Computed values

Q: What does scalar-relativistic r2SCAN give for the Zn–Os pair (neutral atoms, isolated) (lowest-energy state found, separate α and β spatial orbitals)?
A: The N↑ − N↓ at 0.35 Å separation is 0.00, the N↑ − N↓ at 0.4 Å separation is 0.00, the N↑ − N↓ at 0.45 Å separation is 0.00, the N↑ − N↓ at 0.5 Å separation is 0.00, the N↑ − N↓ at 0.6 Å separation is 0.00 and the N↑ − N↓ at 0.7 Å separation is 0.00.

Task: estimate the scalar-relativistic r2SCAN result for the Ar–K pair (neutral atoms, isolated) (lowest-energy state found, separate α and β spatial orbitals).
Answer: N↑ − N↓ at 0.5 Å separation 1, N↑ − N↓ at 0.6 Å separation 3, N↑ − N↓ at 0.8 Å separation 3, N↑ − N↓ at 0.9 Å separation 3, N↑ − N↓ at 1.1 Å separation 1 and N↑ − N↓ at 1.2 Å separation 1

Q: What does scalar-relativistic ωB97M-V give for the Ge–Zr pair (neutral atoms, isolated) (lowest-energy state found, separate α and β spatial orbitals) (remark: unlike r2SCAN's)?
A: The N↑ − N↓ at 1.5 Å separation is 0.00 and the N↑ − N↓ at 1.6 Å separation is 0.00.

Q: What does scalar-relativistic r2SCAN give for the F–La pair (neutral atoms, isolated) (lowest-energy state found, separate α and β spatial orbitals) (remark: spin-contaminated, so the true ground state's may differ)?
A: The N↑ − N↓ at 0.7 Å separation is 2, the N↑ − N↓ at 0.8 Å separation is 0.00, the N↑ − N↓ at 0.9 Å separation is 0.00, the N↑ − N↓ at 1.2 Å separation is 0.00, the N↑ − N↓ at 1.3 Å separation is 0.00 and the N↑ − N↓ at 1.4 Å separation is 0.00.

Q: What does scalar-relativistic r2SCAN give for the V–Pb pair (neutral atoms, isolated) (lowest-energy state found, separate α and β spatial orbitals)?
A: The N↑ − N↓ at 0.3 Å separation is 1, the N↑ − N↓ at 0.35 Å separation is 1, the N↑ − N↓ at 0.4 Å separation is 1, the N↑ − N↓ at 0.45 Å separation is 1, the N↑ − N↓ at 0.5 Å separation is 1 and the N↑ − N↓ at 0.6 Å separation is 1.

Q: What does scalar-relativistic r2SCAN give for the Ge–As pair (neutral atoms, isolated) (lowest-energy state found, separate α and β spatial orbitals)?
A: The N↑ − N↓ at 0.6 Å separation is 1, the N↑ − N↓ at 0.7 Å separation is 1, the N↑ − N↓ at 0.8 Å separation is 1, the N↑ − N↓ at 0.9 Å separation is 1, the N↑ − N↓ at 1 Å separation is 1 and the N↑ − N↓ at 1.1 Å separation is 1.

Q: What does scalar-relativistic r2SCAN give for the Sn–Xe pair (neutral atoms, isolated) (lowest-energy state found, separate α and β spatial orbitals)?
A: The N↑ − N↓ at 0.35 Å separation is 2, the N↑ − N↓ at 0.4 Å separation is 2, the N↑ − N↓ at 0.45 Å separation is 2, the N↑ − N↓ at 0.5 Å separation is 2, the N↑ − N↓ at 0.7 Å separation is 2 and the N↑ − N↓ at 0.9 Å separation is 2.

Task: estimate the scalar-relativistic r2SCAN result for an isolated pair of neutral Rb and Sr atoms (lowest electronic state found, spin-unrestricted).
Answer: N↑ − N↓ at 1.4 Å separation 1, N↑ − N↓ at 1.5 Å separation 1, N↑ − N↓ at 1.6 Å separation 1, N↑ − N↓ at 1.8 Å separation 1, N↑ − N↓ at 2 Å separation 1 and N↑ − N↓ at 2.2 Å separation 1

Q: What does scalar-relativistic r2SCAN give for the Ti–V pair (neutral atoms, isolated) (lowest-energy state found, separate α and β spatial orbitals)?
A: The N↑ − N↓ at 0.2 Å separation is 1, the N↑ − N↓ at 0.25 Å separation is 1, the N↑ − N↓ at 0.3 Å separation is 1, the N↑ − N↓ at 0.35 Å separation is 1, the N↑ − N↓ at 0.4 Å separation is 1 and the N↑ − N↓ at 0.45 Å separation is 1.

Task: estimate the scalar-relativistic r2SCAN result for the Zn–Ge pair (neutral atoms, isolated) (lowest-energy state found, separate α and β spatial orbitals).
Answer: N↑ − N↓ at 0.6 Å separation 0.00, N↑ − N↓ at 0.7 Å separation 0.00, N↑ − N↓ at 0.8 Å separation 0.00, N↑ − N↓ at 0.9 Å separation 2, N↑ − N↓ at 1 Å separation 2 and N↑ − N↓ at 1.1 Å separation 2

Task: estimate the scalar-relativistic ωB97M-V result for the Ar–Ta pair (neutral atoms, isolated) (lowest-energy state found, separate α and β spatial orbitals) (remark: unlike r2SCAN's).
Answer: N↑ − N↓ at 2.2 Å separation 3

Task: estimate the scalar-relativistic r2SCAN result for an isolated pair of neutral Si and Bi atoms (lowest electronic state found, spin-unrestricted).
Answer: N↑ − N↓ at 0.25 Å separation 3, N↑ − N↓ at 0.3 Å separation 3, N↑ − N↓ at 0.35 Å separation 3, N↑ − N↓ at 0.4 Å separation 3, N↑ − N↓ at 0.45 Å separation 3 and N↑ − N↓ at 0.5 Å separation 3

Task: estimate the scalar-relativistic ωB97M-V result for the Se–Zr pair (neutral atoms, isolated) (lowest-energy state found, separate α and β spatial orbitals) (remark: unlike r2SCAN's).
Answer: N↑ − N↓ at 1.2 Å separation 2, N↑ − N↓ at 1.4 Å separation 2, N↑ − N↓ at 1.5 Å separation 0.00, N↑ − N↓ at 1.6 Å separation 0.00, N↑ − N↓ at 1.8 Å separation 0.00 and N↑ − N↓ at 2 Å separation 0.00

Task: estimate the scalar-relativistic ωB97M-V result for an isolated pair of neutral Be and W atoms (lowest electronic state found, spin-unrestricted) (remark: unlike r2SCAN's).
Answer: N↑ − N↓ at 0.25 Å separation 2, N↑ − N↓ at 0.3 Å separation 2 and N↑ − N↓ at 0.35 Å separation 2

Task: estimate the scalar-relativistic MP2 result for the Cr–Zr pair (neutral atoms, isolated) (lowest-energy state found, separate α and β spatial orbitals) (remark: unlike r2SCAN's).
Answer: N↑ − N↓ at 1.5 Å separation 0.00 and N↑ − N↓ at 1.8 Å separation 0.00

Task: estimate the scalar-relativistic r2SCAN result for the Kr–Hf pair (neutral atoms, isolated) (lowest-energy state found, separate α and β spatial orbitals).
Answer: N↑ − N↓ at 0.8 Å separation 0.00, N↑ − N↓ at 0.9 Å separation 0.00, N↑ − N↓ at 1 Å separation 0.00, N↑ − N↓ at 1.1 Å separation 2, N↑ − N↓ at 2.6 Å separation 2 and N↑ − N↓ at 2.8 Å separation 2

Task: estimate the scalar-relativistic PBE0 result for the Tc–Rh pair (neutral atoms, isolated) (lowest-energy state found, separate α and β spatial orbitals) (remark: unlike r2SCAN's).
Answer: N↑ − N↓ at 1.3 Å separation 0.00 and N↑ − N↓ at 1.8 Å separation 2

Task: estimate the scalar-relativistic r2SCAN result for an isolated pair of neutral Sr and Rh atoms (lowest electronic state found, spin-unrestricted) (remark: spin-contaminated, so the true ground state's may differ).
Answer: N↑ − N↓ at 0.4 Å separation 1

Q: What does scalar-relativistic PBE0 give for an isolated pair of neutral Tc and Os atoms (lowest electronic state found, spin-unrestricted) (remark: unlike r2SCAN's)?
A: The N↑ − N↓ at 0.35 Å separation is 3.

Q: What does scalar-relativistic LDA give for an isolated pair of neutral Al and Se atoms (lowest electronic state found, spin-unrestricted) (remark: unlike r2SCAN's)?
A: The N↑ − N↓ at 0.3 Å separation is 1 and the N↑ − N↓ at 0.35 Å separation is 1.

Q: What does scalar-relativistic r2SCAN give for the Cd–Cs pair (neutral atoms, isolated) (lowest-energy state found, separate α and β spatial orbitals) (remark: spin-contaminated, so the true ground state's may differ)?
A: The N↑ − N↓ at 0.6 Å separation is 3.

Q: What does scalar-relativistic MP2 give for the Sc–Hg pair (neutral atoms, isolated) (lowest-energy state found, separate α and β spatial orbitals) (remark: unlike r2SCAN's)?
A: The N↑ − N↓ at 2.2 Å separation is 1, the N↑ − N↓ at 2.4 Å separation is 1 and the N↑ − N↓ at 2.6 Å separation is 1.

Q: What does scalar-relativistic r2SCAN give for the Al–Nb pair (neutral atoms, isolated) (lowest-energy state found, separate α and β spatial orbitals)?
A: The N↑ − N↓ at 0.2 Å separation is 0.00, the N↑ − N↓ at 0.25 Å separation is 0.00, the N↑ − N↓ at 0.3 Å separation is 0.00, the N↑ − N↓ at 0.35 Å separation is 0.00, the N↑ − N↓ at 0.4 Å separation is 0.00 and the N↑ − N↓ at 0.45 Å separation is 0.00.

Task: estimate the scalar-relativistic Hartree-Fock result for the Mo–Os pair (neutral atoms, isolated) (lowest-energy state found, separate α and β spatial orbitals) (remark: unlike r2SCAN's).
Answer: N↑ − N↓ at 0.35 Å separation 2, N↑ − N↓ at 0.8 Å separation 4, N↑ − N↓ at 1.1 Å separation 4 and N↑ − N↓ at 1.2 Å separation 2

Task: estimate the scalar-relativistic Hartree-Fock result for an isolated pair of neutral V and Ge atoms (lowest electronic state found, spin-unrestricted) (remark: unlike r2SCAN's).
Answer: N↑ − N↓ at 1 Å separation 3, N↑ − N↓ at 2 Å separation 1 and N↑ − N↓ at 2.2 Å separation 1

Task: estimate the scalar-relativistic r2SCAN result for a free neutral Re atom (lowest spin-unrestricted state found) (remark: lacks spin-orbit coupling, which matters here).
Answer: net number of unpaired spins 5

Task: estimate the scalar-relativistic r2SCAN result for the S–Te pair (neutral atoms, isolated) (lowest-energy state found, separate α and β spatial orbitals) (remark: spin-contaminated, so the true ground state's may differ).
Answer: N↑ − N↓ at 0.35 Å separation 0.00

Task: estimate the scalar-relativistic PBE0 result for the Y–Ru pair (neutral atoms, isolated) (lowest-energy state found, separate α and β spatial orbitals) (remark: unlike r2SCAN's).
Answer: N↑ − N↓ at 0.4 Å separation 3 and N↑ − N↓ at 0.45 Å separation 1

Q: What does scalar-relativistic ωB97M-V give for the Zr–Tl pair (neutral atoms, isolated) (lowest-energy state found, separate α and β spatial orbitals) (remark: unlike r2SCAN's)?
A: The N↑ − N↓ at 0.8 Å separation is 1, the N↑ − N↓ at 1.3 Å separation is 3, the N↑ − N↓ at 1.4 Å separation is 3, the N↑ − N↓ at 1.5 Å separation is 3, the N↑ − N↓ at 1.8 Å separation is 1 and the N↑ − N↓ at 2 Å separation is 1.

Task: estimate the scalar-relativistic ωB97M-V result for the N–Ca pair (neutral atoms, isolated) (lowest-energy state found, separate α and β spatial orbitals) (remark: unlike r2SCAN's).
Answer: N↑ − N↓ at 0.15 Å separation 1, N↑ − N↓ at 0.2 Å separation 1 and N↑ − N↓ at 0.25 Å separation 1

Task: estimate the scalar-relativistic PBE0 result for the Ca–Cd pair (neutral atoms, isolated) (lowest-energy state found, separate α and β spatial orbitals) (remark: unlike r2SCAN's).
Answer: N↑ − N↓ at 0.45 Å separation 2 and N↑ − N↓ at 2.4 Å separation 0.00

Q: What does scalar-relativistic CCSD(T) give for the In–Re pair (neutral atoms, isolated) (lowest-energy state found, separate α and β spatial orbitals) (remark: unlike r2SCAN's)?
A: The N↑ − N↓ at 1.2 Å separation is 0.00 and the N↑ − N↓ at 1.4 Å separation is 0.00.